HSE06 gives a defect pair of a magnesium atom occupying a hafnium lattice site and a lanthanum atom occupying a hafnium lattice site (MgHf–LaHf) in polar orthorhombic hafnium oxide in Pca2$_1$, #29 (in its lowest form at each charge) (remark: the pair may not be bound; not checked against measurements) a hydrostatic strain-induced shift in formation energy for charge state q = -3 at ΔV/V = -1.5%, with E$_F$ at the valence band maximum of 346 meV, a hydrostatic strain-induced shift in formation energy for charge state q = -3 at ΔV/V = +1.5%, with E$_F$ at the valence band maximum of -333 meV, a strain-induced shift in formation energy under -2% in-plane biaxial strain on (001), q = -3, E$_F$ = E$_{VBM}$ of 471 meV, a strain-induced shift in formation energy under +2% in-plane biaxial strain on (001), q = -3, E$_F$ = E$_{VBM}$ of -543 meV, a change in defect formation energy at -1% strain under uniaxial stress along [100], charge state -3, Fermi level at the VBM of 11 meV and a change in defect formation energy at +1% strain under uniaxial stress along [100], charge state -3, Fermi level at the VBM of -16 meV.

HSE06 predicts that a defect pair of interstitial oxygen and a magnesium atom occupying a silicon lattice site (O$_\text{i}$–Mg$_\text{Si}$) in 4H-silicon carbide in P6$_3$mc, #186 (in its lowest form at each charge) (remark: not checked against measurements) has a hydrostatic strain-induced shift in formation energy for charge state q = -2 at ΔV/V = -1.5%, with E$_F$ at the valence band maximum of 379 meV, a hydrostatic strain-induced shift in formation energy for charge state q = -2 at ΔV/V = +1.5%, with E$_F$ at the valence band maximum of -374 meV, a strain-induced shift in formation energy under -2% in-plane biaxial strain on (001), q = -2, E$_F$ = E$_{VBM}$ of 858 meV, a strain-induced shift in formation energy under +2% in-plane biaxial strain on (001), q = -2, E$_F$ = E$_{VBM}$ of -1194 meV, a change in defect formation energy at -1% strain under uniaxial stress along [100] for charge state -2, most favorable orientation, Fermi level at the VBM of 4 meV and a change in defect formation energy at +1% strain under uniaxial stress along [100] for charge state -2, most favorable orientation, Fermi level at the VBM of -366 meV.

HSE06 gives a defect pair of substitutional platinum and substitutional gallium (PtSi–GaSi) in diamond cubic silicon (in its lowest form at each charge) (remark: the spin is unsure) a hydrostatic strain-induced shift in formation energy for charge state q = -1 at ΔV/V = -1.5%, with E$_F$ at the valence band maximum of 12 meV, a hydrostatic strain-induced shift in formation energy for charge state q = -1 at ΔV/V = +1.5%, with E$_F$ at the valence band maximum of -14 meV, a change in defect formation energy at -2% biaxial strain in the (001) plane, most favorable orientation, charge state -1, Fermi level at the VBM of -301 meV, a change in defect formation energy at +2% biaxial strain in the (001) plane, most favorable orientation, charge state -1, Fermi level at the VBM of -360 meV, a change in defect formation energy at -1% strain under uniaxial stress along [110] for charge state -1, most favorable orientation, Fermi level at the VBM of -132 meV and a change in defect formation energy at +1% strain under uniaxial stress along [110] for charge state -1, most favorable orientation, Fermi level at the VBM of -176 meV.

HSE06 predicts that a defect pair of a silicon vacancy and a tin atom occupying a germanium lattice site (VSi–SnGe) in zinc-blende Si$_{0.5}$Ge$_{0.5}$ (an ordered alloy, in its lowest form at each charge) (remark: not checked against measurements) has a hydrostatic strain-induced shift in formation energy for charge state q = -2 at ΔV/V = -1.5%, with E$_F$ at the valence band maximum of -108 meV, a hydrostatic strain-induced shift in formation energy for charge state q = -2 at ΔV/V = +1.5%, with E$_F$ at the valence band maximum of 94 meV, a change in defect formation energy at -2% biaxial strain in the (001) plane, most favorable orientation, charge state -2, Fermi level at the VBM of -441 meV, a change in defect formation energy at +2% biaxial strain in the (001) plane, most favorable orientation, charge state -2, Fermi level at the VBM of -236 meV, a change in defect formation energy at -1% strain under uniaxial stress along [110] for charge state -2, most favorable orientation, Fermi level at the VBM of -276 meV and a change in defect formation energy at +1% strain under uniaxial stress along [110] for charge state -2, most favorable orientation, Fermi level at the VBM of -124 meV.

HSE06 gives a vacancy of Sb next to interstitial H in zinc-blende GaSb in F-43m (in its lowest form at each charge) (remark: not checked against measurements) a formation energy change ΔE$_{form}$ of the defect in charge state 0 for a -1.5% hydrostatic change in cell volume of -88 meV, a formation energy change ΔE$_{form}$ of the defect in charge state 0 for a +1.5% hydrostatic change in cell volume of 72 meV, a formation energy relative to the unstrained crystal at -2% biaxial strain in the (001) plane, most stable orientation, defect charge 0 of -385 meV, a formation energy relative to the unstrained crystal at +2% biaxial strain in the (001) plane, most stable orientation, defect charge 0 of -4 meV, a formation enthalpy change of the defect in charge state 0 with uniaxial loading along [110] to -1% strain, preferred orientation of -149 meV and a formation enthalpy change of the defect in charge state 0 with uniaxial loading along [110] to +1% strain, preferred orientation of -11 meV.

HSE06 gives a defect pair of a zinc atom occupying a gallium lattice site and a nitrogen atom occupying an arsenic lattice site (ZnGa–NAs) in zinc-blende gallium arsenide (in its lowest form at each charge) a hydrostatic strain-induced shift in formation energy for charge state q = -1 at ΔV/V = -1.5%, with E$_F$ at the valence band maximum of -210 meV, a hydrostatic strain-induced shift in formation energy for charge state q = -1 at ΔV/V = +1.5%, with E$_F$ at the valence band maximum of 200 meV, a change in defect formation energy at -2% biaxial strain in the (001) plane, most favorable orientation, charge state -1, Fermi level at the VBM of -417 meV, a change in defect formation energy at +2% biaxial strain in the (001) plane, most favorable orientation, charge state -1, Fermi level at the VBM of 156 meV, a change in defect formation energy at -1% strain under uniaxial stress along [110] for charge state -1, most favorable orientation, Fermi level at the VBM of -144 meV and a change in defect formation energy at +1% strain under uniaxial stress along [110] for charge state -1, most favorable orientation, Fermi level at the VBM of 36 meV.

HSE06 gives C on N's site next to Zr on Al's site in wurtzite AlN in P63mc (in its lowest form at each charge) (remark: not checked against measurements) a formation energy change ΔE$_{form}$ of the defect in charge state 0 for a -1.5% hydrostatic change in cell volume of 233 meV, a formation energy change ΔE$_{form}$ of the defect in charge state 0 for a +1.5% hydrostatic change in cell volume of -226 meV, a ΔE$_{form}$ (-2% biaxial strain, (001) plane, q = 0) of 666 meV, a ΔE$_{form}$ (+2% biaxial strain, (001) plane, q = 0) of -640 meV, a formation enthalpy change of the defect in charge state 0 with uniaxial loading along [100] to -1% strain, preferred orientation of 114 meV and a formation enthalpy change of the defect in charge state 0 with uniaxial loading along [100] to +1% strain, preferred orientation of -118 meV.

HSE06 predicts that a defect pair of a hafnium atom occupying a silicon lattice site and a boron atom occupying a silicon lattice site (HfSi–BSi) in beta-silicon nitride (in its lowest form at each charge) (remark: the supercell may bias an open shell's anisotropy; not checked against measurements) has a formation energy change ΔE$_{form}$ of the defect in charge state 0 for a -1.5% hydrostatic change in cell volume of 100 meV, a formation energy change ΔE$_{form}$ of the defect in charge state 0 for a +1.5% hydrostatic change in cell volume of -104 meV, a ΔE$_{form}$ (-2% biaxial strain, (001) plane, q = 0) of 203 meV, a ΔE$_{form}$ (+2% biaxial strain, (001) plane, q = 0) of -329 meV, a formation enthalpy change of the defect in charge state 0 with uniaxial loading along [100] to -1% strain, preferred orientation of -22 meV and a formation enthalpy change of the defect in charge state 0 with uniaxial loading along [100] to +1% strain, preferred orientation of -140 meV.

HSE06 predicts that a defect pair of substitutional nitrogen and substitutional indium (NGe–InGe) in diamond-cubic germanium (in its lowest form at each charge) has a hydrostatic strain-induced shift in formation energy for charge state q = -1 at ΔV/V = -1.5%, with E$_F$ at the valence band maximum of -86 meV, a hydrostatic strain-induced shift in formation energy for charge state q = -1 at ΔV/V = +1.5%, with E$_F$ at the valence band maximum of 78 meV, a change in defect formation energy at -2% biaxial strain in the (001) plane, most favorable orientation, charge state -1, Fermi level at the VBM of -286 meV, a change in defect formation energy at +2% biaxial strain in the (001) plane, most favorable orientation, charge state -1, Fermi level at the VBM of -72 meV, a change in defect formation energy at -1% strain under uniaxial stress along [110] for charge state -1, most favorable orientation, Fermi level at the VBM of -115 meV and a change in defect formation energy at +1% strain under uniaxial stress along [110] for charge state -1, most favorable orientation, Fermi level at the VBM of -24 meV.

HSE06 predicts that Ge on Ga's site next to N on O's site in beta-Ga2O3 in C2/m (in its lowest form at each charge) (remark: not checked against measurements) has a formation energy change ΔE$_{form}$ of the defect in charge state 0 for a -1.5% hydrostatic change in cell volume of 16 meV, a formation energy change ΔE$_{form}$ of the defect in charge state 0 for a +1.5% hydrostatic change in cell volume of -16 meV, a ΔE$_{form}$ (-2% biaxial strain, (001) plane, q = 0) of 57 meV, a ΔE$_{form}$ (+2% biaxial strain, (001) plane, q = 0) of -47 meV, a ΔE$_f$ (q = 0) at -1% strain under uniaxial stress along [100] of 26 meV and a ΔE$_f$ (q = 0) at +1% strain under uniaxial stress along [100] of -26 meV.

HSE06 predicts that a defect pair of a tin atom occupying a silicon lattice site and a nitrogen atom occupying an oxygen lattice site (SnSi–NO) in alpha-quartz silica in P3$_2$21, #154 (in its lowest form at each charge) (remark: not checked against measurements) has a hydrostatic strain-induced shift in formation energy for charge state q = -1 at ΔV/V = -1.5%, with E$_F$ at the valence band maximum of 54 meV, a hydrostatic strain-induced shift in formation energy for charge state q = -1 at ΔV/V = +1.5%, with E$_F$ at the valence band maximum of -52 meV, a strain-induced shift in formation energy under -2% in-plane biaxial strain on (001), q = -1, E$_F$ = E$_{VBM}$ of 163 meV, a strain-induced shift in formation energy under +2% in-plane biaxial strain on (001), q = -1, E$_F$ = E$_{VBM}$ of -160 meV, a change in defect formation energy at -1% strain under uniaxial stress along [100] for charge state -1, most favorable orientation, Fermi level at the VBM of -1 meV and a change in defect formation energy at +1% strain under uniaxial stress along [100] for charge state -1, most favorable orientation, Fermi level at the VBM of -78 meV.

HSE06 predicts that a defect pair of an aluminum vacancy and a hafnium atom occupying an aluminum lattice site (VAl–HfAl) in θ-alumina in C2/m, #12 (in its lowest form at each charge) (remark: not checked against measurements) has a hydrostatic strain-induced shift in formation energy for charge state q = -2 at ΔV/V = -1.5%, with E$_F$ at the valence band maximum of 83 meV, a hydrostatic strain-induced shift in formation energy for charge state q = -2 at ΔV/V = +1.5%, with E$_F$ at the valence band maximum of -99 meV, a strain-induced shift in formation energy under -2% in-plane biaxial strain on (001), q = -2, E$_F$ = E$_{VBM}$ of -404 meV, a strain-induced shift in formation energy under +2% in-plane biaxial strain on (001), q = -2, E$_F$ = E$_{VBM}$ of 139 meV, a change in defect formation energy at -1% strain under uniaxial stress along [100], charge state -2, Fermi level at the VBM of 129 meV and a change in defect formation energy at +1% strain under uniaxial stress along [100], charge state -2, Fermi level at the VBM of -135 meV.

HSE06 gives Mg on Al's site next to interstitial H in rhombohedral LaAlO3 in R-3c (in its lowest form at each charge) (remark: rough, as the host's stress is far from linear; the supercell may bias an open shell's anisotropy; not checked against measurements) a hydrostatic strain-induced shift in formation energy for charge state q = +1 at ΔV/V = -1.5%, with E$_F$ at the valence band maximum of 209 meV, a hydrostatic strain-induced shift in formation energy for charge state q = +1 at ΔV/V = +1.5%, with E$_F$ at the valence band maximum of -209 meV, a strain-induced shift in formation energy under +2% in-plane biaxial strain on (001), q = +1, E$_F$ = E$_{VBM}$ of -517 meV, a change in defect formation energy at -1% strain under uniaxial stress along [100] for charge state +1, most favorable orientation, Fermi level at the VBM of 128 meV and a change in defect formation energy at +1% strain under uniaxial stress along [100] for charge state +1, most favorable orientation, Fermi level at the VBM of -32 meV.

HSE06 gives a defect pair of a nitrogen atom occupying an oxygen lattice site and a lanthanum atom occupying a zirconium lattice site (NO–LaZr) in monoclinic zirconia (in its lowest form at each charge) (remark: not checked against measurements) a formation energy change ΔE$_{form}$ of the defect in charge state 0 for a -1.5% hydrostatic change in cell volume of 257 meV, a formation energy change ΔE$_{form}$ of the defect in charge state 0 for a +1.5% hydrostatic change in cell volume of -295 meV, a ΔE$_{form}$ (+2% biaxial strain, (001) plane, q = 0) of -492 meV, a ΔE$_f$ (q = 0) at -1% strain under uniaxial stress along [100] of 30 meV and a ΔE$_f$ (q = 0) at +1% strain under uniaxial stress along [100] of -47 meV.

HSE06 predicts that a defect pair of an yttrium atom occupying a titanium lattice site and a nitrogen atom occupying an oxygen lattice site (YTi–NO) in anatase titanium dioxide (in its lowest form at each charge) (remark: the supercell may bias an open shell's anisotropy; not checked against measurements) has a hydrostatic strain-induced shift in formation energy for charge state q = +1 at ΔV/V = -1.5%, with E$_F$ at the valence band maximum of 402 meV, a strain-induced shift in formation energy under -2% in-plane biaxial strain on (001), q = +1, E$_F$ = E$_{VBM}$ of 267 meV and a change in defect formation energy at -1% strain under uniaxial stress along [100] for charge state +1, most favorable orientation, Fermi level at the VBM of 38 meV.

HSE06 gives a defect pair of an oxygen vacancy and a phosphorus atom occupying a silicon lattice site (VO–PSi) in zirconium silicate (ZrSiO$_4$) in I4$_1$/amd, #141 (in its lowest form at each charge) (remark: the spin is unsure; not checked against measurements) a hydrostatic strain-induced shift in formation energy for charge state q = -1 at ΔV/V = -1.5%, with E$_F$ at the valence band maximum of -36 meV, a hydrostatic strain-induced shift in formation energy for charge state q = -1 at ΔV/V = +1.5%, with E$_F$ at the valence band maximum of 8 meV, a strain-induced shift in formation energy under -2% in-plane biaxial strain on (001), q = -1, E$_F$ = E$_{VBM}$ of -185 meV, a strain-induced shift in formation energy under +2% in-plane biaxial strain on (001), q = -1, E$_F$ = E$_{VBM}$ of 36 meV, a change in defect formation energy at -1% strain under uniaxial stress along [100] for charge state -1, most favorable orientation, Fermi level at the VBM of -51 meV and a change in defect formation energy at +1% strain under uniaxial stress along [100] for charge state -1, most favorable orientation, Fermi level at the VBM of 10 meV.

HSE06 gives Cu on Cd's site in zinc-blende CdTe in F-43m (in its lowest form at each charge) (remark: not checked against measurements) a formation energy change ΔE$_{form}$ of the defect in charge state 0 for a -1.5% hydrostatic change in cell volume of -82 meV, a formation energy change ΔE$_{form}$ of the defect in charge state 0 for a +1.5% hydrostatic change in cell volume of 77 meV, a formation energy relative to the unstrained crystal at -2% biaxial strain in the (001) plane, most stable orientation, defect charge 0 of -121 meV, a formation energy relative to the unstrained crystal at +2% biaxial strain in the (001) plane, most stable orientation, defect charge 0 of -3 meV, a formation enthalpy change of the defect in charge state 0 with uniaxial loading along [110] to -1% strain, preferred orientation of -46 meV and a formation enthalpy change of the defect in charge state 0 with uniaxial loading along [110] to +1% strain, preferred orientation of -1 meV.

HSE06 gives a titanium atom occupying an yttrium lattice site (TiY) in bixbyite yttrium oxide (in its lowest form at each charge) (remark: the supercell may bias an open shell's anisotropy; not checked against measurements) a formation energy change ΔE$_{form}$ of the defect in charge state 0 for a -1.5% hydrostatic change in cell volume of -150 meV, a formation energy change ΔE$_{form}$ of the defect in charge state 0 for a +1.5% hydrostatic change in cell volume of 143 meV, a formation energy relative to the unstrained crystal at -2% biaxial strain in the (001) plane, most stable orientation, defect charge 0 of -212 meV, a formation energy relative to the unstrained crystal at +2% biaxial strain in the (001) plane, most stable orientation, defect charge 0 of 180 meV, a formation enthalpy change of the defect in charge state 0 with uniaxial loading along [110] to -1% strain, preferred orientation of -47 meV and a formation enthalpy change of the defect in charge state 0 with uniaxial loading along [110] to +1% strain, preferred orientation of 33 meV.

HSE06 gives a defect pair of an yttrium atom occupying a zirconium lattice site and a carbon atom occupying an oxygen lattice site (YZr–CO) in ordered Hf$_{0.5}$Zr$_{0.5}$O$_2$ in Pc, #7 (an ordered alloy, in its lowest form at each charge) (remark: not checked against measurements) a hydrostatic strain-induced shift in formation energy for charge state q = -1 at ΔV/V = -1.5%, with E$_F$ at the valence band maximum of 210 meV, a hydrostatic strain-induced shift in formation energy for charge state q = -1 at ΔV/V = +1.5%, with E$_F$ at the valence band maximum of -195 meV, a strain-induced shift in formation energy under -2% in-plane biaxial strain on (001), q = -1, E$_F$ = E$_{VBM}$ of 163 meV, a strain-induced shift in formation energy under +2% in-plane biaxial strain on (001), q = -1, E$_F$ = E$_{VBM}$ of -126 meV, a change in defect formation energy at -1% strain under uniaxial stress along [100], charge state -1, Fermi level at the VBM of 59 meV and a change in defect formation energy at +1% strain under uniaxial stress along [100], charge state -1, Fermi level at the VBM of -53 meV.

HSE06 predicts that a chromium atom occupying a zinc lattice site (CrZn) in wurtzite zinc oxide in P6$_3$mc, #186 (in its lowest form at each charge) (remark: not checked against measurements) has a hydrostatic strain-induced shift in formation energy for charge state q = +2 at ΔV/V = -1.5%, with E$_F$ at the valence band maximum of 76 meV, a hydrostatic strain-induced shift in formation energy for charge state q = +2 at ΔV/V = +1.5%, with E$_F$ at the valence band maximum of -77 meV, a strain-induced shift in formation energy under -2% in-plane biaxial strain on (001), q = +2, E$_F$ = E$_{VBM}$ of 166 meV, a strain-induced shift in formation energy under +2% in-plane biaxial strain on (001), q = +2, E$_F$ = E$_{VBM}$ of -193 meV, a change in defect formation energy at -1% strain under uniaxial stress along [100] for charge state +2, most favorable orientation, Fermi level at the VBM of 59 meV and a change in defect formation energy at +1% strain under uniaxial stress along [100] for charge state +2, most favorable orientation, Fermi level at the VBM of 7 meV.

HSE06 predicts that a defect pair of a manganese atom occupying a gallium lattice site and a magnesium atom occupying a gallium lattice site (MnGa–MgGa) in wurtzite gallium nitride (in its lowest form at each charge) (remark: not checked against measurements) has a hydrostatic strain-induced shift in formation energy for charge state q = +1 at ΔV/V = -1.5%, with E$_F$ at the valence band maximum of 23 meV, a hydrostatic strain-induced shift in formation energy for charge state q = +1 at ΔV/V = +1.5%, with E$_F$ at the valence band maximum of -26 meV, a strain-induced shift in formation energy under -2% in-plane biaxial strain on (001), q = +1, E$_F$ = E$_{VBM}$ of 116 meV, a strain-induced shift in formation energy under +2% in-plane biaxial strain on (001), q = +1, E$_F$ = E$_{VBM}$ of -27 meV, a change in defect formation energy at -1% strain under uniaxial stress along [100] for charge state +1, most favorable orientation, Fermi level at the VBM of 58 meV and a change in defect formation energy at +1% strain under uniaxial stress along [100] for charge state +1, most favorable orientation, Fermi level at the VBM of 10 meV.

HSE06 gives In on P's site in zinc-blende InP in F-43m (in its lowest form at each charge) a hydrostatic strain-induced shift in formation energy for charge state q = -1 at ΔV/V = -1.5%, with E$_F$ at the valence band maximum of 128 meV, a hydrostatic strain-induced shift in formation energy for charge state q = -1 at ΔV/V = +1.5%, with E$_F$ at the valence band maximum of -129 meV, a change in defect formation energy at -2% biaxial strain in the (001) plane, most favorable orientation, charge state -1, Fermi level at the VBM of 8 meV, a change in defect formation energy at +2% biaxial strain in the (001) plane, most favorable orientation, charge state -1, Fermi level at the VBM of -371 meV, a change in defect formation energy at -1% strain under uniaxial stress along [110] for charge state -1, most favorable orientation, Fermi level at the VBM of -62 meV and a change in defect formation energy at +1% strain under uniaxial stress along [110] for charge state -1, most favorable orientation, Fermi level at the VBM of -92 meV.

HSE06 gives a nickel atom occupying a hafnium lattice site (NiHf) in hafnon (hafnium silicate) (in its lowest form at each charge) (remark: the supercell may bias an open shell's anisotropy; not checked against measurements) a hydrostatic strain-induced shift in formation energy for charge state q = -2 at ΔV/V = -1.5%, with E$_F$ at the valence band maximum of 50 meV, a hydrostatic strain-induced shift in formation energy for charge state q = -2 at ΔV/V = +1.5%, with E$_F$ at the valence band maximum of -72 meV, a strain-induced shift in formation energy under -2% in-plane biaxial strain on (001), q = -2, E$_F$ = E$_{VBM}$ of -122 meV, a strain-induced shift in formation energy under +2% in-plane biaxial strain on (001), q = -2, E$_F$ = E$_{VBM}$ of -47 meV, a change in defect formation energy at -1% strain under uniaxial stress along [100] for charge state -2, most favorable orientation, Fermi level at the VBM of -22 meV and a change in defect formation energy at +1% strain under uniaxial stress along [100] for charge state -2, most favorable orientation, Fermi level at the VBM of -7 meV.

HSE06 predicts that Si on La's site next to Zr on La's site in hexagonal La2O3 in P-3m1 (in its lowest form at each charge) (remark: not checked against measurements) has a hydrostatic strain-induced shift in formation energy for charge state q = +2 at ΔV/V = -1.5%, with E$_F$ at the valence band maximum of -71 meV, a hydrostatic strain-induced shift in formation energy for charge state q = +2 at ΔV/V = +1.5%, with E$_F$ at the valence band maximum of 36 meV, a strain-induced shift in formation energy under -2% in-plane biaxial strain on (001), q = +2, E$_F$ = E$_{VBM}$ of -828 meV, a strain-induced shift in formation energy under +2% in-plane biaxial strain on (001), q = +2, E$_F$ = E$_{VBM}$ of 750 meV, a change in defect formation energy at -1% strain under uniaxial stress along [100] for charge state +2, most favorable orientation, Fermi level at the VBM of -5 meV and a change in defect formation energy at +1% strain under uniaxial stress along [100] for charge state +2, most favorable orientation, Fermi level at the VBM of 84 meV.